## Ge₂SnSe₂Te (space group Imm2), +1.5% [001]/[100] shear strain
DFT-PBEsol results
energy relative to the unstrained structure: 0.776 meV per atom
shearing stress: 0.738 GPa

## WMo₇ (space group P2/m), (100)-plane biaxial strain: +2.4%
PET-MAD-S 1.6 (machine-learned potential) results
energy relative to the unstrained structure: 19.57 meV per atom
mean in-plane normal stress in the tension-positive convention: 8.194 GPa

## Te₂V₂O₉ (space group Fdd2), (001)-plane biaxial strain: +2%
PET-MAD-S 1.6 (machine-learned potential) results
energy relative to the unstrained structure: 2.528 meV per atom
mean in-plane normal stress in the tension-positive convention: 1.433 GPa

## TaSiCSn (space group Pmm2), -1.6% biaxial strain in the (001) plane
DFT-PBEsol results
remark: doubtful
energy relative to the unstrained structure: 6.213 meV per atom

## Nb₆Zn₇ (space group R-3m), (0001)-plane biaxial strain: -1.5%
DFT (LDA) results
remark: doubtful
energy relative to the unstrained structure: 7.648 meV per atom

## LaScTa₂O₈ (space group Cm), uniaxially strained by -1% along [100]
DFT-PBEsol results
energy relative to the unstrained structure: 0.580 meV per atom
uniaxial normal stress (compression negative): -1.116 GPa

## WMo3S6Se2 (space group Pm), -1% uniaxial strain along [010]
PET-OMat-S+D3(BJ) (machine-learned potential) results
energy relative to the unstrained structure: 1.076 meV per atom
uniaxial normal stress (compression negative): -1.958 GPa

## GeSn₇ (space group P-43m), uniaxially strained by -0.8% along [110]
GFN1-xTB (tight binding) results
energy relative to the unstrained structure: 0.378 meV per atom
uniaxial normal stress (compression negative): -0.438 GPa

## MgSnO₃ (space group R32), uniaxially strained by +2.4% along [11-20]
PET-OMat-S (machine-learned potential) results
energy relative to the unstrained structure: 4.084 meV per atom
uniaxial normal stress (compression negative): 4.694 GPa

## AgBiPCl, two-dimensional crystal, both in-plane lattice constants changed by +2%
DFT (LDA) results
energy relative to the unstrained structure: 3.308 meV per atom
average in-plane stress σ_2D (+ tensile, − compressive): 0.622 N/m

## W₃Ti₄MoSi₈ (space group Pm), (010)-plane biaxial strain: -0.8%
SevenNet-l3i5 (machine-learned potential) results
energy relative to the unstrained structure: 1.515 meV per atom
mean in-plane normal stress in the tension-positive convention: -2.148 GPa

## W₆Mo (space group Fmmm), uniaxially strained by +1.5% along [010]
EAM (force field) results
energy relative to the unstrained structure: 4.347 meV per atom
uniaxial normal stress (compression negative): 5.870 GPa

## Ruddlesden-Popper Sr2ZrO4 (space group I4/mmm), -0.8% uniaxial strain along [001]
PET-OMAD-S (machine-learned potential) results
energy relative to the unstrained structure: 0.620 meV per atom
uniaxial normal stress (compression negative): -1.632 GPa

## BaTiO₃ (space group Amm2), (001)-plane biaxial strain: -1.6%
DFT-PBE results
energy relative to the unstrained structure: 6.882 meV per atom
mean in-plane normal stress in the tension-positive convention: -5.175 GPa

## 24R-SiC (space group R3m), uniaxial ε_[11-20] = +1.5%, ε_⊥ = 0
PET-OMat-S (machine-learned potential) results
energy relative to the unstrained structure: 3.467 meV per atom
uniaxial normal stress (compression negative): 6.890 GPa

## W₂MoO₉ (space group Cmmm), uniaxially strained by +1.5% along [010]
DFT-PBE results
energy relative to the unstrained structure: 3.359 meV per atom
uniaxial normal stress (compression negative): 4.935 GPa

## Zn₃SiO₅ (space group P4/nmm), (001)-plane biaxial strain: +0.5%
PET-OMAD-S (machine-learned potential) results
energy relative to the unstrained structure: 0.323 meV per atom
mean in-plane normal stress in the tension-positive convention: 0.976 GPa

## Mn₆SnBi (space group P-6m2), (11-20)-plane biaxial strain: -2%
PET-OMat-S (machine-learned potential) results
energy relative to the unstrained structure: 12.83 meV per atom
mean in-plane normal stress in the tension-positive convention: -7.541 GPa

## In₂Ga₂Se₃Te (space group P3m1), (0001)-plane biaxial strain: +1.5%
DFT (LDA) results
energy relative to the unstrained structure: 2.870 meV per atom
mean in-plane normal stress in the tension-positive convention: 1.130 GPa

## GaAlPSb (space group Pmm2), under biaxial strain of +2% in the (010) plane, other dimensions fixed
DFT (LDA) results
energy relative to the unstrained structure: 9.536 meV per atom
mean in-plane normal stress in the tension-positive convention: 3.098 GPa

## HfTi3N4 (space group C2/m), +3% biaxial strain in the (001) plane
PET-OMat-S (machine-learned potential) results
energy relative to the unstrained structure: 26.10 meV per atom
mean in-plane normal stress in the tension-positive convention: 13.25 GPa

## Zr4Nb2CN5 (space group Pm), -1% biaxial strain in the (100) plane
SevenNet-l3i5 (machine-learned potential) results
energy relative to the unstrained structure: 3.167 meV per atom
mean in-plane normal stress in the tension-positive convention: -4.288 GPa

## Si₂CN₄ (space group Aea2), (001)-plane biaxial strain: +2%
GFN1-xTB (tight binding) results
energy relative to the unstrained structure: 11.43 meV per atom
mean in-plane normal stress in the tension-positive convention: 6.321 GPa

## BaSrHf2O6 (space group P4/mmm), +2% biaxial strain in the (100) plane, other dimensions held
PET-OMat-S (machine-learned potential) results
energy relative to the unstrained structure: 13.51 meV per atom
mean in-plane normal stress in the tension-positive convention: 7.059 GPa